Calculated properties

At the r2SCAN level, Ca2FeTcO6 [P21/c] shows a current spin polarization along the optimal direction of 0.0 %, a largest altermagnetic splitting between spin-up and spin-down bands of 0.00 eV, a mean altermagnetic band splitting of 0.000 eV and an energy of the lowest non-altermagnetic order relative to the lowest altermagnetic order of -41.9 meV per magnetic atom.
At the r2SCAN+U+rVV10 level, CoBrCl [I212121] shows a maximum local magnetic moment of 2.56 μ_B, a saturation magnetic polarisation Js of 0.00 T and a lowest energy among non-FM spin configurations, referenced to FM of -25 meV per magnetic atom.
At the r2SCAN level, RbCu2I3 [Cmcm] shows a crystallographic density Dx of 4.73 g/cm³, an E_hull (compound itself excluded from the hull) of 6 meV/atom and a cohesion energy of 2.76 eV atom⁻¹.
At the HSE06 level, MgScAlO4 [R3m] shows a calculated Eg of 6.1 eV.